gas-phase dissociation WOF4(AsH3)⁻ → WF4(AsH3)⁻ (as loosely held pieces) + O by ωB97M-V//ωB97X-D3(BJ) (remark: not checked against measurements; far from the other functionals) -> energy change on dissociation at 0 K 7.27 eV
anatase modification of TiO2, (100) film at -1% biaxial strain, space group Imma, the ideal anatase cell's axes by PBEsol on r²SCAN+rVV10 geometries (remark: not checked against measurements) -> mean Ti Born charge Z* parallel to a 6.44 e, mean Ti BEC along b 6.70 e, average dynamical effective charge of titanium in the c direction 5.71 e, mean O Born charge Z* parallel to a -3.22 e, mean O BEC along b -3.35 e, average dynamical effective charge of oxygen in the c direction -2.86 e
α-quartz GeO2 [P3121], Ge vacancy (V_Ge), charge -2, atom: O with 1 O at 1.48 Å and 1 Ge at 1.82 Å, part of the defect by HSE06 ΔSCF on r²SCAN geometries (remark: such values missed their lab check) -> O 1s binding energy shift with respect to the pristine bulk 0.36 eV
slab model of the monoclinic HfO2 (-101) surface (P21/c, free-standing, 8 cation layers), surface peroxide formed by adding 3 O to each face of the 35 Å² cell by r²SCAN+rVV10 (remark: not checked against measurements; the k-mesh can miss a band edge) -> ionisation energy I (mean of top and bottom faces) 7.48 eV, mean electron affinity of the two faces 3.92 eV, theoretical energy band gap (counting any surface states) 3.56 eV
CoSi [P213], nitrogen atoms inserted at random interstitial positions, concentration of 3.1 per 100 host sites by DFT (PBEsol) -> density 6.71 g/cm^3, volume change relative to the perfect crystal with the same number of lattice sites (uncertainty at least 0.5 percentage points) 3.1 %
Ru(0001), with a quarter layer of O in hcp hollows (2×2), C atom (bonded to H, 2 C and Ru; one of 4 alike) of intact adsorbed tricarbonyl(1,3-cyclohexadiene)ruthenium, coverage 0.99 per nm² by r²SCAN ΔSCF on r²SCAN+rVV10 geometries (remark: not checked against measurements) -> core-level C 1s binding-energy shift (relative to C bonded to H, 2 C and Ru in gaseous Ru(chd)(CO)3, 1.43, 1.51 and 2.22 Å from its heavy neighbours, after adding the adsorbate-free surface's work function) -1.01 eV, initial-state part of the C 1s shift (relative to C bonded to H, 2 C and Ru in gaseous Ru(chd)(CO)3, 1.43, 1.51 and 2.22 Å from its heavy neighbours, after adding the adsorbate-free surface's work function) 1.01 eV, final-state (screening) part of the C 1s shift (relative to C bonded to H, 2 C and Ru in gaseous Ru(chd)(CO)3, 1.43, 1.51 and 2.22 Å from its heavy neighbours, after adding the adsorbate-free surface's work function) -2.02 eV
alpha-cristobalite SiO2 (101) surface, single silanol coverage 4.9 /nm², reaction O-H* + SiMe3(NEt2) → O-SiMe2(NEt2)* + CH4 (first ligand exchange), 1.63 nm² surface cell by transition-state theory on rev-vdW-DF2//r²SCAN+rVV10 (remark: r2SCAN+rVV10 missed its lab check on barriers) -> log10 of the rate constant in s⁻¹ from the adsorbed state at 100 °C -11.5, log10 of the rate constant in s⁻¹ from the adsorbed state at 200 °C -6.3, log10 of the rate constant in s⁻¹ from the adsorbed state at 300 °C -2.9, log10 of the rate constant in s⁻¹ from the adsorbed state at 400 °C -0.5
4H-SiC [P63mc], O–H defect pair (O_C–H_i), 4H polytype, charge -1, C1 symmetry, local vibrational mode: the 4th highest of 4, an asymmetric Si-O-Si stretch by DFT (r2SCAN) (remark: may lie within the host's longitudinal optical band) -> ²⁸Si→³⁰Si isotope shift of the harmonic frequency for one Si atom 1.62 Å from the defect's O -3.9 cm⁻¹
pre-reaction complex of the gas-phase protolysis TaF5 + CH3OH → Ta(CH3O)F4 + HF, total electron spin 0 by PBE0-D3(BJ)//ωB97X-D3(BJ) (remark: not checked against measurements) -> relative enthalpy ΔH at 298 K (isolated reactants taken as zero) -98.2 kJ mol⁻¹
B–O bond scission of BO* to B* + O* over the Si termination of tetragonal MoSi2(112) by rev-vdW-DF2 (remark: a lower path, on which other bonds change too, may exist) -> length of the breaking B-O bond in the transition state 2.13 Å, magnitude of the TS imaginary frequency with the slab atoms held fixed 291 cm⁻¹, total net Bader charge of the adsorbed species in the TS geometry -2.66 e, zero-point energy correction to the forward activation energy -0.06 eV
Pt5AgP [P4/mmm], after r2SCAN structural relaxation by r²SCAN + spin-orbit coupling + Boltzmann transport with a constant relaxation time (remark: the same calculation in r2SCAN missed its lab check on Hall coefficients for a constant mean free path; the lattice has imaginary phonons at 295 K in one or more functionals; the mean Hall coefficient's sign depends on the scattering that is assumed) -> low-field Hall coefficient R0 for H ∥ a at T = 295 K -0.381 ×10⁻¹⁰ m³/C, weak-field ordinary Hall constant at 295 K for a c-axis field (positive if hole-like) -1.56 ×10⁻¹⁰ m³/C, direction-averaged ordinary low-field Hall coefficient RH at 295 K (negative for electrons) -0.774 ×10⁻¹⁰ m³/C
amorphous In-Ga-Zn oxide (In:Ga:Zn = 4:2:3), In atom (bonded to 5 O; 3.92 Å from the defect) at an O vacancy holding two H (charge 0; as two H on metals; the missing O was bonded to 3 In; nearest metals In at 1.9 Å, In at 2.2 Å, In at 2.3 Å, Zn at 2.9 Å and Zn at 3.2 Å) by DFT (r2SCAN) (remark: not checked against measurements; a learned potential made the glass; with the core hole its sign may differ) -> initial-state In 1s core-level shift (CLS) from the mean In binding energy in the defect-free film -0.23 eV, initial-state indium 1s core-electron binding energy minus that of the same atom without the defect -0.04 eV
monoclinic Ga2O3, interstitial C (C_i), charge +4, Cs symmetry, local vibrational mode: the highest of 4 found about its light atoms, mainly a stretch of O-C by PBEsol at r²SCAN's lattice (remark: its lab check passed, but had no case like this; further local modes may be missing) -> harmonic wavenumber 1417 cm⁻¹
reaction NbCp(CO)4* → Nb(cyclo[CCHCHCHCH])(CO)4* + H* on Si-terminated NbSi2(10-12) precovered with 15.6 Nb per nm², surface cell area 2.05 nm² by r²SCAN+rVV10//rev-vdW-DF2 (remark: the same calculation in rev-vdW-DF2 missed its lab check on clean surfaces' barriers; the barrier may be too high, as the path starts above the reactants' lowest state; the clean surface was searched harder than the layer; the clean surface's value is doubtful) -> ΔΔE_TS (covered − clean, each vs. gas phase) -6.82 eV
gas-phase reaction SiCl3OCH(CH2N(CH3)2)(CH3) → SiCl3OCH(CH2NCH3)(CH3) + CH3 by a collision-limit estimate on ωB97M-V//PBE0-D3(BJ) with Lindemann falloff (remark: not checked against measurements) -> lg(k_upper / s⁻¹) at 300 °C, 100 Pa of N2 -10.4
gas-phase reaction Rh(allyl)(chd) + NH3 → Rh(NH2)(chd) + propene, chd: 1,3-cyclohexadiene by ωB97M(2)//PBE0-D3(BJ) (remark: not checked against measurements; the saddle lies below the separated products; the barrier from the reactants' complex may be much higher) -> one-step barrier height in enthalpy at 298 K with respect to the free reactants 85.0 kJ mol⁻¹
the gas-phase dissociative electron attachment e⁻ + InCl3(NMe3) → InCl2(NMe3)⁻ + Cl by ωB97M-V//ωB97X-D3(BJ) (remark: not checked against measurements) -> 0 K thermochemical limit for the reaction 1.50 eV
gas-phase bond fission of SeO2(OH)2 yielding SeO(OH)2 + O by CCSD(T)//ωB97X-D3(BJ) (remark: not checked against measurements) -> bond strength (BDE, 0 K) 2.58 eV
silicon (100)-(2×1) with a single fluorine on each dimer atom, etch step (*Si)SiF3 → *SiF + SiF2(g) (SiF2 leaving; once the site has reacted with 2 F2; Ge in place of one of the site's Si neighbours), 1.18 nm² surface cell by RPBE//r²SCAN+rVV10 (remark: r2SCAN+rVV10 missed its lab check on desorption) -> energy change of reaction through to fully separated products 1.41 eV, energy to desorb the gaseous product -0.33 eV
amorphous Al2O3 with 7.2 OH per nm², reaction [C2H3O2]* + MoO2Br2 → Br* + [C2H3O2]MoO2Br* at a full inhibitor layer of acetic acid (bound by AcOH + OH* → C2H3O2* + H2O; 5.4 per nm²), 1.11 nm² cell by r²SCAN+rVV10 (remark: not checked against measurements; a chelated product may be lower; includes a rearrangement of the surface; one patch of a glass that a learned potential made; other bonds change too; the reference layer relaxed to a lower form; the slab has a lower form) -> E(adsorbed products) − E(separated reactants) 0.19 eV
Al0.67Sc0.33N (wurtzite), Hf content 12.5% of cation sites, compensating cation vacancies 4.17% of cation sites, zero stress, single Al24Sc16Hf6N48 SQS, monodomain state by DFT (PBEsol) (remark: not checked against measurements) -> e31 -0.84 C m⁻², e15 -0.10 C m⁻², effective piezoelectric stress coefficient e31,f of a clamped film -4.71 C m⁻²
Pca2₁ Hf0.5Zr0.5O2 with 6.25% Al on cation sites, compensated by vacancies on 1.56% of O sites, (111)-oriented film at -2% biaxial strain, single Hf15Zr15Al2O63 special quasirandom structure by r²SCAN+rVV10 (remark: the polar phase is strongly distorted) -> effective coordination number of O 3.2, average first-shell bond length of O 2.101 Å
a-In–Ga–Zn–O with cation ratio In:Ga:Zn = 1:4:1, H atom (neighbours Ga at 1.67 Å (which has 4 O), Ga at 1.90 Å (4 O); nearest O at 2.42 and 2.44 Å) at an O vacancy holding one H (charge -1; as H on metal; the missing O was bonded to 3 Ga; nearest metals Ga at 1.8 Å, Ga at 2.0 Å, Ga at 2.3 Å, In at 2.8 Å and Ga at 2.9 Å) by LAK on r²SCAN geometries (remark: such values missed their lab check, which had only other elements; a learned potential made the glass; metals trap two of the electrons, and in HSE06 such forms are almost never as stable as charge +1; includes a lasting rearrangement of the glass) -> ²H QCC (C_Q) 0.077 MHz, asymmetry parameter of the nuclear quadrupole interaction 0.14
wurtzite AlN with In replacing Al at the 180° domain wall on (21-30), IDB* inversion domain boundary, kinks every 2½ unit cells, wall step by motion of these kinks, defect charge 0, 1 defect per 82 Å² of wall by PBEsol on r²SCAN+rVV10 geometries (remark: not checked against measurements) -> defect binding energy at the domain wall, where positive values favor binding 0.015 eV, absolute value of the defect energy difference between the two domains 0.000 eV